Simulation summary

According to r²SCAN, Pt6Zn5Ga (Immm, no. 71) has a gallium electric field gradient (Vzz) of -2.77 ×10²¹ V/m², a ηQ(Ga) of 0.26, a magnitude of the Ga quadrupole coupling constant of 11.5 MHz and a maximum gallium nuclear quadrupole resonance (NQR) frequency of 5.79 MHz.
According to r²SCAN, Nb2RhAl3 (P63/mmc, no. 194) has an aluminum electric field gradient (Vzz) of -1.23 ×10²¹ V/m², a ηQ(Al) of 0.09, a magnitude of the Al quadrupole coupling constant of 4.36 MHz and a maximum aluminum nuclear quadrupole resonance (NQR) frequency of 1.31 MHz.
At the r²SCAN level, Ag2PbGeS4 (Ama2, no. 40) shows a silver electric field gradient (Vzz) of 12.6 ×10²¹ V/m², a ηQ(Ag) of 0.98, a lead electric field gradient (Vzz) of -12.2 ×10²¹ V/m², a ηQ(Pb) of 0.60, a germanium electric field gradient (Vzz) of -1.53 ×10²¹ V/m² and a ηQ(Ge) of 0.86.
At the r²SCAN level, ScCu4Si2 (R-3m, no. 166) shows a scandium electric field gradient (Vzz) of -1.81 ×10²¹ V/m², a ηQ(Sc) of 0.00, a magnitude of the Sc quadrupole coupling constant of 9.61 MHz, a maximum scandium nuclear quadrupole resonance (NQR) frequency of 2.06 MHz and a silicon electric field gradient (Vzz) of -0.02 ×10²¹ V/m².
At the r2SCAN+rVV10 level, Sr2TeCl2 (P-3m1, no. 164) shows a strontium electric field gradient (Vzz) of 0.82 ×10²¹ V/m², a ηQ(Sr) of 0.00, a magnitude of the Sr quadrupole coupling constant of 6.03 MHz, a maximum strontium nuclear quadrupole resonance (NQR) frequency of 1.00 MHz, a tellurium electric field gradient (Vzz) of -0.81 ×10²¹ V/m² and a ηQ(Te) of 0.00.
At the r2SCAN+rVV10 level, Cs2NaInBi2 (Ibam, no. 72) shows a cesium electric field gradient (Vzz) of -3.58 ×10²¹ V/m², a ηQ(Cs) of 0.10, a magnitude of the Cs quadrupole coupling constant of 0.297 MHz, a maximum cesium nuclear quadrupole resonance (NQR) frequency of 0.064 MHz, a sodium electric field gradient (Vzz) of 0.69 ×10²¹ V/m² and a ηQ(Na) of 0.23.
According to r2SCAN+rVV10, NaCaI3 (P-6c2) has a sodium electric field gradient (Vzz) of -0.07 ×10²¹ V/m², a ηQ(Na) of 0.00, a magnitude of the Na quadrupole coupling constant of 0.177 MHz, a maximum sodium nuclear quadrupole resonance (NQR) frequency of 0.088 MHz, a calcium electric field gradient (Vzz) of -0.53 ×10²¹ V/m² and a ηQ(Ca) of 0.00.
According to r²SCAN, Y6Mg5Sn (Cmmm, no. 65) has a tin electric field gradient (Vzz) of 0.09 ×10²¹ V/m² and a ηQ(Sn) of 0.38.